DFT results

According to r2SCAN, a Zn atom (bonded to 5 O; 2.87 Å from the defect) at an O vacancy holding two H (charge 0; as two H on metals; the missing O was bonded to 3 In; nearest metals In at 2.0 Å, In at 2.3 Å, In at 2.5 Å, Zn at 2.9 Å and In at 3.4 Å) in amorphous InZnO_x (In/Zn = 5/1) (remark: not checked against measurements; a learned potential made the glass; with the core hole its sign may differ) has a Zn 1s binding energy shift in the initial-state approximation, relative to the Zn mean in the pristine film of -0.02 eV and an initial-state zinc 1s core-electron binding energy minus that of the same atom without the defect of 0.02 eV. At the ωB97X-D3(BJ) level, the gas-phase proton-transfer ligand exchange between WOF4 and (CH3)2NNH2 forming WO(CH3N(CH3)NH)F3 + HF shows a d(H–F) of the new bond in the second product of 0.93 Å and a second-product Mayer bond order for the newly created H–F bond of 0.97. At the TASK level, interstitial H near the interface of amorphous Al2O3 on ZnO(11-20) (4.2 Å into the amorphous Al2O3 from interface 2, bonded to 1 O at charge +1, bonded to 1 Al at charge -1) (remark: one site in one model; one charge is only metastable; includes a wider rearrangement of the stack; not converged with the cell's size; the same calculation in HSE06 missed its lab check) shows an ε(+1/-1) − E_VBM, ZnO of 3.13 eV. According to r²SCAN-D4//ωB97X-D3(BJ), the gas-phase abstraction Co(Me-amd)2 + OH → Co(CH3NC(CH2)NCH3)(Me-amd) + H2O (Me-amd: N,N'-dimethylacetamidinate) (remark: the same calculation in ωB97M-V missed its lab check on transition metals' reaction enthalpies; a ground state's spin is unsure) has an enthalpy of reaction at 298 K of -91.7 kJ/mol. At the r²SCAN+rVV10//rev-vdW-DF2 level, solid Ti(C4H12AsClN2)(NMe2)Cl3 (C4H12AsClN2 has SMILES CN(C)[As](Cl)N(C)C) (molecular crystal, space group P21/c, 4 formula units per primitive cell) (remark: the same calculation in rev-vdW-DF2 missed its lab check on differences between like compounds; melting and decomposition are ignored) shows a log10 of the vapor pressure in Pa at 25 °C of -6.0, a log10 of the vapor pressure in Pa at 125 °C of -0.4, a log10 of the vapor pressure in Pa at 175 °C of 1.5, a log10 of the vapor pressure in Pa at 225 °C of 3.0 and a subl. temp. (VP = 1 mmHg) of 468 K. According to r2SCAN, an O atom (bonded to 1 In, 1 Ga and 2 Zn; 2.85 Å from the defect) at interstitial H (charge +1; as a hydroxyl; nearest metals In at 2.4 Å, Zn at 2.5 Å, Zn at 2.6 Å, In at 2.6 Å and In at 2.6 Å) in a-InGaZnO (In:Ga:Zn = 3:1:1) (remark: such values missed their lab check; a learned potential made the glass; the sign means little, as η is near 1) has a ¹⁷O quadrupolar coupling constant C_Q of 1.89 MHz and an electric field gradient asymmetry parameter of 0.91. According to r²SCAN+rVV10//rev-vdW-DF2, the reaction Ti(N(CH3)2)3(Cp)* + H* → Ti(N(CH3)2)3* + CpH* on Si-terminated C49-TiSi2(021) (axes a < c < b) (remark: this method puts whole depositions too far uphill) has a reaction energy with each species adsorbed separately of -0.81 eV. At the RPBE level, Al at the Σ7(321)[-111] symmetric tilt GB in fcc Ir (1.21 solute atoms per nm²) (remark: the same calculation in r2SCAN missed its lab check) shows a strongest-binding-site segregation energy, relative to the most stable site in bulk Ir (negative if bound) of -0.13 eV. According to HSE06, a C_{O}-Y_{Hf} pair in monoclinic HfO2 (P21/c) (charge +2, spin 1/2, on the O site with 3 Hf at a mean 2.08 Å, about C1 symmetry, nucleus: Y with 6 O at 2.14 to 2.29 Å and 1 C at 2.66 Å, part of the defect, 2.66 Å from the atom with the most spin) has a local spin population from Voronoi analysis of -0.001 electrons, a site-projected net spin of p character (PAW sphere) of -0.001 electrons, a d-orbital spin population in the atom's PAW sphere of -0.001 electrons and a f component of the site's PAW-sphere spin magnetisation of 0.001 electrons. At the HSE06 ΔSCF level, an O atom (bonded to 3 Al at 1.77 to 1.83 Å; 2.3 Å from the defect's centre; 4.7 Å into the amorphous Al2O3 from the interface) at an O vacancy (charge 0; 4.3 Å into the amorphous Al2O3 from the interface) in a stack of amorphous Al2O3 film on amorphous InGaZnO4 (remark: atoms' shifts narrowly missed their lab check; one small model of the interface) shows an O 1s binding energy shift relative to the average inside the defect-free amorphous Al2O3 of -1.04 eV. At the HSE06 level, a Cr_{C} center in 4H-SiC (P63mc) (4H polytype, quasi-cubic (k) C site, neutral, 2 unpaired electrons, Cr relaxed off the site, like an interstitial beside a vacancy) (remark: from a small supercell, whose images affect the defect strongly) shows a chromium–silicon separation for the 4th closest Si in the combined coordination environment of Cr and its unrelaxed site of 2.65 Å and a Cr–Si stretching force constant for the 4th nearest Si among the neighbors of Cr and of its initial site of -0.4 eV/Å². At the r2SCAN level, NaCl (Fm-3m) (in tension along [111], other stresses relaxed) shows a true stress at 15% elongation of 5.64 GPa, a true stress at 17.5% elongation of 6.56 GPa and a true stress at 20% elongation of 7.43 GPa.